We ran transition-state theory on rev-vdW-DF2//r²SCAN+rVV10 on the reaction O-H* + ZrBr4 → O-ZrBr3* + HBr (first ligand exchange) on α-cristobalite SiO<sub>2</sub>(101) surface with 4.9 single silanol groups/nm² (A<sub>cell</sub> = 1.63 nm²) (remark: r2SCAN+rVV10 missed its lab check on barriers) and found that its decadic logarithm of the rate of passage over the barrier (s⁻¹ per empty site) starting from gas at 1 Torr and 100 °C is 3.3, its decadic logarithm of the rate of passage over the barrier (s⁻¹ per empty site) starting from gas at 1 Torr and 200 °C is 2.4, its decadic logarithm of the rate of passage over the barrier (s⁻¹ per empty site) starting from gas at 1 Torr and 300 °C is 1.9, its decadic logarithm of the rate of passage over the barrier (s⁻¹ per empty site) starting from gas at 1 Torr and 400 °C is 1.6, its log10 of the first-order rate constant in s⁻¹ for barrier crossing from the adsorbed state at 100 °C is 5.1 and its log10 of the first-order rate constant in s⁻¹ for barrier crossing from the adsorbed state at 200 °C is 6.7.
When the reaction GeH3SiH3(g) → GeH3* + SiH3* (dissociative adsorption; GeH3 goes to the Si adatom and SiH3 to the Si rest atom) at an adatom and the nearest rest atom (bare Si and bare Si) on clean Si(111)-2×2 with adatoms (1.54 nm² cell) is calculated with transition-state theory on RPBE//r²SCAN+rVV10 (remark: r2SCAN+rVV10 missed its lab check on barriers), the decadic logarithm of the rate per available site in 1/s, from the gas phase over the barrier, at 1 Torr and 400 °C is -3.8, the decadic logarithm of the rate per available site in 1/s, from the gas phase over the barrier, at 1 Torr and 600 °C is -2.5, the decadic logarithm of the rate per available site in 1/s, from the gas phase over the barrier, at 1 Torr and 800 °C is -1.7 and the decadic logarithm of the rate per available site in 1/s, from the gas phase over the barrier, at 1 Torr and 1000 °C is -1.0.
We ran transition-state theory on RPBE//r²SCAN+rVV10 on the etch step (*Ge)2(*GeF)GeF + MeOH(g) → (*Ge)2(*GeF)Ge(OCH3) + HF(g) (MeOH replacing F) on fluorine-passivated Ge(100)-2×1 surface with one fluorine atom on each dimer atom (A<sub>cell</sub> = 1.28 nm²) (remark: r2SCAN+rVV10 missed its lab check on barriers) and found that its log base 10 of the number of barrier crossings per second per open site from the gas at 25 °C and 1 Torr is -5.5, its log base 10 of the number of barrier crossings per second per open site from the gas at 250 °C and 1 Torr is -2.6 and its log base 10 of the number of barrier crossings per second per open site from the gas at 600 °C and 1 Torr is -0.9.